{"formula": "Sc2CS", "sg": "P63/mmc", "case": "(11-20) surface, 8.5 Å film", "xc": "r2SCAN+rVV10", "computed band gap [eV]": 0.47}
{"formula": "LaYSeS", "sg": "R3m", "case": "(11-20) surface, 12.1 Å film", "xc": "HSE06", "computed band gap [eV]": 0.00}
{"formula": "Sc3RhGaAl2SnGe", "sg": "Pm", "xc": "HSE12", "computed band gap [eV]": 0.00}
{"formula": "SrLaAgSe3", "sg": "P21/m", "case": "(100) surface, 22.9 Å film", "xc": "LDA", "computed band gap [eV]": 1.03}
{"formula": "SrCa4Ag2", "sg": "P21/m", "case": "(001) surface plane, 8.2 Å film", "xc": "HSE06", "computed band gap [eV]": 0.00}
{"formula": "TaCuZn2", "sg": "P4/mmm", "case": "(110) surface plane, 7.9 Å film", "xc": "HSE06", "computed band gap [eV]": 0.00}
{"formula": "Ta3Te2", "sg": "I4/mmm", "xc": "LDA", "computed band gap [eV]": 0.00}
{"formula": "Nb8Fe", "sg": "Fmmm", "xc": "HSE06", "computed band gap [eV]": 0.00}